First-principles data

crystal, system, method, transition-state Mo–Cl bond length for the bond being broken [Å], modulus of the imaginary harmonic frequency of the transition structure on a rigid slab [cm⁻¹], net charge on the adsorbate at the saddle point (Bader partitioning) [e], zero-point energy contribution to the forward activation barrier [eV]
the reaction MoCp2Cl2* → MoCp2Cl* + Cl* on Mo(110) precovered with 14.3 Zn per nm², 1.75 nm² cell, rev-vdW-DF2, 3.27, 49, -0.57, -0.04